DFT results

With r2SCAN+rVV10, we obtain for a bilayer of H-MoSTe (Te-Mo-S from the bottom) on H-MoSTe (S-Mo-Te from the bottom) in AbA CbC stacking (sites lettered from the bottom, anions in capitals) (remark: not checked against measurements) a stacking energy relative to AbA BaB of 40.69 meV per unit cell, an interlayer spacing d (between the facing atomic planes) of 3.897 Å, an interlayer shear mode of rigid layers of 6.6 cm⁻¹ and an interlayer breathing mode of rigid layers of 25.1 cm⁻¹.
With r2SCAN+rVV10, we obtain for an antiparallel bilayer of H-WTe2 with its upper layer shifted 1/6 of the cell's long diagonal from AbA AcA stacking (sites lettered from the bottom, anions in capitals, AbA BaB is at 1/3) (remark: not checked against measurements) a stacking energy relative to AbA BaB of 61.70 meV per unit cell and an interlayer spacing d (between the facing atomic planes) of 3.952 Å.